Simulation summary

non-crystalline InGaZnO4, O atom (bonded to 1 In, 2 Ga and 1 Zn; 3.48 Å from the defect) at interstitial H (charge +1; as a hydroxyl; nearest metals Zn at 2.5 Å, In at 2.6 Å, Ga at 3.0 Å, In at 3.0 Å and In at 3.2 Å) | LAK on r²SCAN geometries (remark: such values missed their lab check; a learned potential made the glass; includes a lasting rearrangement of the glass) | ¹⁷O C_Q 2.75 MHz